First-principles data

## gas-phase dissociative ionization e⁻ + GaMe(AsH3) → GaMe + AsH3⁺ + 2 e⁻
CCSD(T)//ωB97X-D3(BJ) results
remark: not checked against measurements
reaction threshold energy from thermochemistry at 0 K: 9.76 eV

## amorphous indium gallium zinc oxide with an atomic ratio of In:Ga:Zn = 2:2:1, O atom (bonded to 4 In and 1 Ga; 3.06 Å from the defect) at interstitial H (charge -1; as H on metal; nearest metals Zn at 1.6 Å, In at 2.1 Å, Ga at 2.7 Å, In at 2.8 Å and In at 3.3 Å)
HSE06 on r²SCAN geometries results
remark: such values missed their lab check; a learned potential made the glass; usually not the lowest form at this charge; includes a lasting rearrangement of the glass
¹⁷O quadrupole coupling C_Q (eQV_zz/h): 2.26 MHz

## monoclinic HfO2 in P21/c, Mo on Hf's site, net spin 1 μB at charge +1 and 2 μB at charge 0
DD-r²SCAN results
remark: the host also self-traps holes; such values missed their lab check
emission FWHM at 0 K for hole capture in charge state 0: 0.53 eV

## h-boron nitride in P6$_3$/mmc, Ni interstitial
DD-RSH-CAM results
d$_{min}$(Ni–N), q = +2: 2.20 Å
d$_{min}$(Ni–N), q = +1: 2.23 Å
d$_{min}$(Ni–N), q = 0: 1.94 Å
d$_{min}$(Ni–B), q = -2: 2.00 Å

## amorphous Ga-Zn oxide (Ga:Zn = 2:1), O atom (bonded to 2 Ga and 1 Zn at 1.82 to 2.00 Å), defect-free, quenched sample 2
r²SCAN with semicore states results
remark: such values missed their lab check; a learned potential made the glass
¹⁷O quadrupole coupling C_Q (eQV_zz/h): 5.37 MHz

## pseudomorphic Ti on bare MgO(100)
rev-vdW-DF2 results
remark: the same calculation in r2SCAN+rVV10 missed its lab check on wetting
energy per atom to add ML 1, referenced to strain-free bulk metal (negative if wetting): 1.39 eV
ΔE$_f$ (ML 2) per atom vs. unstrained bulk metal: -0.42 eV
ΔE$_f$ (ML 3) per atom vs. unstrained bulk metal: 0.05 eV
excess surface energy of the monolayer-covered substrate over the bare substrate, bulk-metal reference: 2.53 J m-2
mean adatom binding energy in the first ML, gas-phase atom reference (positive = bound): 4.00 eV

## amorphous In-Ga-Zn oxide (In:Ga:Zn = 3:1:2), Zn atom (bonded to 4 O; 3.64 Å from the defect) at interstitial H (charge -1; as H on metal; nearest metals In at 1.7 Å, Ga at 1.9 Å, Zn at 2.9 Å, Ga at 3.0 Å and Ga at 3.2 Å)
HSE06 on r²SCAN geometries results
remark: such values missed their lab check; a learned potential made the glass; usually not the lowest form at this charge
zinc-67 quadrupolar coupling C_Q: 17.3 MHz

## second transition state in the aqueous cleavage of the Si-C bond of SiF3-CH3 (a cluster model of a low-k organosilicate) by HF, 6 further explicit waters, etchant at 1 mol/L, associative path; at this point: Si-O forms
B3LYP-D4/C-PCM results
Si–C(leaving group) distance: 1.886 Å
imaginary frequency (absolute value): 74 cm-1
length of the forming Si–O bond: 2.481 Å
angle of the bond being formed to the leaving-group bond: 84 deg

## low-k organosilicate glass (SiCOH) with a 2:3 CH3:Si ratio (Si$_{27}$C$_{18}$O$_{45}$H$_{54}$ supercell), reaction Si-O + H2 → Si-H + H-O of one molecule with one Si-O bond, pre-reactive complex for attack on Si with 3 O and 1 C neighbours, at one 1.64 Å bond chosen for a low-lying transition state, the departing O joined to 2 Si at 127° to the bond
r²SCAN+rVV10 results
remark: the glass is a bond-switching model
Bader atomic charge Q of the attacked silicon centre: 3.14 e
Bader effective charge of the departing O atom: -1.64 e
Bader charge on the attacking H atom of the molecule: -0.01 e
AIM charge on the hydrogen atom being transferred: 0.01 e

## gallium nitride (GaN), O interstitial, net magnetization 1 μB (q = -1), 0 μB (q = -2), metastable geometry for q = -2
DFT-HSE06 results
remark: one charge is never the lowest (negative U)
(−/2−) double acceptor level above the valence band: 2.56 eV
(−/2−) double acceptor level below the conduction band: 0.66 eV

## aqueous cleavage of the Si-C bond of Si(OH)3-CH2SiH3 (a cluster model of SiC or SiCO) by water (helped by NH3), plus 3 explicit H2O, etchant conc. 1 M, proceeding associatively
ωB97M-V/SMD//B3LYP-D4 results
remark: this method missed its lab check
electronic energy of the reactant complex relative to the isolated reactants: -44.7 kJ mol⁻¹
E$_{el}$(TS1) − E$_{el}$(separated reactants) for Si–O bond formation with H transfer: -2.7 kJ mol⁻¹
electronic energy ΔE of the addition intermediate referenced to the free reactants: -23.9 kJ mol⁻¹
electronic energy of TS2 (Si-C bond cleavage and H transfer) relative to the separated reactants: 65.6 kJ mol⁻¹
electronic energy of the product complex relative to the isolated reactants: -126.4 kJ mol⁻¹

## parallel-aligned MoSe$_2$ bilayer with the top layer shifted halfway from AbA BcB to AbA CaC stacking, out-of-plane pressure of 4 GPa, stacking labeled bottom to top, anions in uppercase
optB86b-vdW results
remark: not checked against measurements; sensitive to the choice of valence shells
enthalpy relative to AbA BcB stacking: 42.81 meV per unit cell
interlayer distance between facing atomic planes: 2.930 Å

## IGZO (InGaZnO$_4$) in P2/m, Si replacing Ga neighboring interstitial O, Ga and Zn ordered in rows, charge 0, spin 1/2, about C1 symmetry, nucleus: O with 1 Si at 1.70 Å and 1 Ga at 1.83 Å, 2.02 Å from the atom with the most spin
PBEsol on HSE06 geometries results
remark: this charge is never the stable one
¹⁷O isotropic hyperfine coupling constant: -48.6 MHz
¹⁷O anisotropic HFCC A$_{aniso}$ (A∥ = A$_{iso}$ + 2A_aniso): -65.9 MHz
nuclear quadrupole coupling constant of ¹⁷O: 6.86 MHz
site spin magnetisation (Voronoi-cell integration): 0.403 electrons

## gas-phase dissociative ionization e⁻ + TMCTS → C4H15O4Si4⁺ (SMILES C[Si]1O[SiH](C)O[SiH](C)O[SiH](C)O1) + H + 2 e⁻, parent molecule: 2,4,6,8-tetramethylcyclotetrasiloxane
ωB97M-V//ωB97X-D3(BJ) results
remark: not checked against measurements
reaction threshold energy from thermochemistry at 0 K: 9.73 eV

## gaseous Si(iPr)F, name: fluoro(isopropyl)silicon
ωB97M-V//ωB97X-D3(BJ) results
remark: not checked against measurements
adiabatic IP: 8.24 eV

## entrance-channel complex of the gas-phase TaBr$_5$ + SiH$_3$N(CH$_3$)$_2$ → Ta(N(CH$_3$)$_2$)Br$_4$ + SiH$_3$Br exchange reaction, calculated as a singlet
ωB97X-D3(BJ) results
ΔS with respect to the free reactants at 298 K and 1 bar: -200.4 J/(mol K)
Hirshfeld group charge Q of the atoms originating from the first reactant: -0.13 e

## hydroxylated α-Al$_2$O$_3$(0001) termination with 15.3 μ-OH/nm², surface O atom (bonded to H and 2 Al, and to Al of the adsorbate; level with the adsorbate-free surface's top heavy atom; one of 2 alike) beside the adsorbed product of the step O-H* + AlMe2Cl → O-AlMeCl* + CH4, adsorbate coverage of 0.73 per nm²
PBEsol ΔSCF on r²SCAN+rVV10 geometries results
remark: its lab check passed, but had no case like this; the product may have lower forms
E$_B$(O 1s) (adsorbate-free surface E$_{vac}$ = 0, calibrated to one experimental line): 536.44 eV
O 1s binding energy shift relative to the substrate peak: 2.10 eV

## CH$_3$OH + Br → CH$_3$O + HBr reaction with all species adsorbed on Mo(321)
harmonic transition-state theory on RPBE//rev-vdW-DF2 results
log10 k$_{fwd}$ (s⁻¹ per site, unit coverages) at 200 °C: 0.6
log10 k$_{fwd}$ (s⁻¹ per site, unit coverages) at 300 °C: 2.8
log10 k$_{fwd}$ (s⁻¹ per site, unit coverages) at 400 °C: 4.3
log10 of the reverse reaction rate per site in s⁻¹ at unit coverages and 300 °C: 10.8

## the reaction CHNH* → CH* + NH* on Si-terminated PtSi(011) (axes b < a < c)
harmonic transition-state theory on rev-vdW-DF2 results
remark: this method missed its lab check on barriers
base-10 logarithm of the forward reaction rate constant in s⁻¹ at 200 °C: -8.3
base-10 logarithm of the forward reaction rate constant in s⁻¹ at 300 °C: -4.6
base-10 logarithm of the forward reaction rate constant in s⁻¹ at 400 °C: -1.9

## β-silicon nitride, Mn replacing Si, μ$_i$ = μ$_i$(pure element) for every species
rev-vdW-DF2 with HSE06 band edges results
remark: not checked against measurements
formation energy (E$_F$ = E$_g$/2): 3.28 eV
q minimizing the formation energy E$_f$(q) at E$_F$ = E$_g$/2 above the VBM: -1 e

## monoclinic ZrO2 in P21/c, Os on Zr's site, net spin 1 μB at charge +3 and 2 μB at charge +2
DD-r²SCAN results
remark: the host also self-traps holes; such values missed their lab check
vertical photoionisation energy for hole release from charge state +3: 1.80 eV

## yttrium monosilicide (YSi) in Cmcm, interstitial Y
r²SCAN + transition-state theory with r²SCAN vibrations results
remark: this method missed its lab check on diffusion in compounds
lg D of the migrating defect in the [100] direction (a axis), D in cm² s⁻¹, 300 °C: -8.5

## silicon (Si) in Fd-3m, Ga dopant on the Si lattice site at the Shockley partial with 30° between its line and Burgers vector, Burgers vector 1/6⟨112⟩, line along ⟨110⟩, glide plane (111), core structure: glide set, with its core atoms paired along the line, one defect per 15.4 Å of line
DFT-r2SCAN results
remark: this method missed its lab check
segregation energy to the dislocation with E$_F$ at VBM + 0.14 eV, sign chosen so that positive means attraction: 0.26 eV
segregation energy to the dislocation with E$_F$ at VBM + 0.73 eV, sign chosen so that positive means attraction: 0.24 eV

## reaction TiHCpCl2* → TiCpCl2* + H* on Al-terminated γ-TiAl(110)
optB88-vdW//rev-vdW-DF2 results
remark: this method puts whole depositions too far uphill
surface reaction energy ΔE, each adsorbate in its own cell: -0.24 eV

## one Co atom on free-standing monolayer 1H-WSe2 with a vacancy of one W and all its six Se neighbours, where it lands
r²SCAN+rVV10 results
remark: this method missed its lab check
magnitude of z relative to the sheet midplane: 0.00 Å

## interstitial O in a non-crystalline In-Ga-Zn mixed oxide (In:Ga:Zn = 5:1:6 by moles of metal), at a site where it rests at charge 0 as a peroxide ion, with O bonded to In at 2.20 Å, In at 2.28 Å, In at 2.55 Å, and O bonded to In at 2.23 Å, In at 2.28 Å, Zn at 2.40 Å
DFT-HSE06 results
remark: a learned potential made the glass; not checked against measurements, and a related check on crystals missed; a single hole may be bound too weakly; one site in one model; includes a lasting rearrangement of the glass
U_eff: -1.48 eV

## MgO in Fm-3m, In on Mg's site, charge +1, no free-carrier scattering, 1e20 defects/cm³
HSE06 (partly with r²SCAN force constants) + T-matrix and Boltzmann transport results
remark: the same calculation in r2SCAN missed its lab check on dopants that give free carriers; the defect's scattering is probably a little low
mean defect scattering rate of 2 THz phonons: 1.5 ns⁻¹
mean defect scattering rate of 3 THz phonons: 11 ns⁻¹
mean defect scattering rate of 4 THz phonons: 86 ns⁻¹
mean defect scattering rate of 6 THz phonons: 150 ns⁻¹
mean defect scattering rate of 8 THz phonons: 56 ns⁻¹
mean defect scattering rate of 12 THz phonons: 150 ns⁻¹

## a-SiO$_2$, reaction Si-O + NH3 → Si-NH2 + H-O of one molecule with one Si-O bond, one typical bond, r = 1.63 Å, θ(Si–O–Si) = 125°, nearest neighbors of attacked Si: 4 O, of leaving O: 2 Si
r²SCAN on r²SCAN+rVV10 geometries results
remark: not checked against measurements; a learned potential made the glass
energy of the molecular precursor state relative to the gas-phase molecule plus the empty glass: -0.07 eV

## an antiparallel bilayer of MoSe2 on WSe2 in AbA CbC stacking, sites lettered from the bottom, anions in capitals, strained to a common lattice
HSE06-D3(BJ) on r²SCAN+rVV10 geometries results
remark: not checked against measurements; sensitive to the layer spacing, which this method didn't relax
energy measured from that of the AbA BaB registry: 33.77 meV per unit cell

## bimolecular gas-phase exchange SiCl$_4$ + AlH(CH$_3$)$_2$ → SiHCl$_3$ + Al(CH$_3$)$_2$Cl
transition-state theory with Eckart tunneling on CCSD(T)//ωB97X-D3(BJ) results
remark: not checked against measurements; overstated, as the saddle lies below the reactants
log10(k$_∞$/cm³ molecule⁻¹ s⁻¹) at 100 °C: -15.7
log10(k$_∞$/cm³ molecule⁻¹ s⁻¹) at 200 °C: -15.5
log10(k$_∞$/cm³ molecule⁻¹ s⁻¹) at 300 °C: -15.4
log10(k$_∞$/cm³ molecule⁻¹ s⁻¹) at 400 °C: -15.3

## otherwise uncovered Si$_{0.25}$Ge$_{0.75}$(001)-2×1, commensurate with the silicon lattice at −3.0% strain, reaction H* + H* → H2(g) (recombinative desorption) at the two atoms of one dimer (Si-H and Si-H), 2.36 nm² surface cell
r²SCAN+rVV10 results
remark: this method missed its lab check on barriers; one random arrangement of the alloy
energy barrier: 2.46 eV
reverse activation barrier measured from the adsorbed final state: 0.52 eV

## bare W(110), reaction [Cl]* + Hf(NMe2)4 → NMe2* + [Cl]Hf(NMe2)3 (Hf(NMe2)4 = tetrakis(dimethylamido)hafnium) at a full inhibitor layer of chlorotrimethylsilane (bound by SiMe3Cl → SiC3H9* + Cl*; 2.0 per nm²), 1.48 nm² cell
optB88-vdW//r²SCAN+rVV10 results
remark: not checked against measurements; from a constrained structure, not a true saddle
energy of the transition state with respect to the separated reactants: 0.29 eV
barrier height measured from the adsorbed state: 1.42 eV